Computed values

- SrSb2O6 (space group C2/m): PBEsol bulk modulus 87 GPa
- AuAgY3La (space group No. 139): PBEsol formation energy from the elements -0.39 eV per atom
- IrCuS3 (space group C2/m): LDA (remark: doubtful: it includes the strain energy of another functional's geometry) formation energy from the elements -0.43 eV per atom
- Ni2CoMo, (001) surface slab, ~8 Å thick ({0001} of the parent hexagonal lattice), outermost Co replaced by Pt: BEEF-vdW density of states within about 0.2 eV of the Fermi energy 0.816 states/eV per atom